DFT results

the interface of Ga0.0625In0.9375As with AlSb0.8125As0.1875 on a (001) AlAs0.375Sb0.625 substrate was studied in HSE06+SOC, where its conduction band step from the first layer to the second layer equals 1.17 eV, its valence band step from the second layer to the first layer equals -0.150 eV, its calculated energy gap of the first layer equals 0.334 eV and its calculated energy gap of the second layer equals 1.36 eV.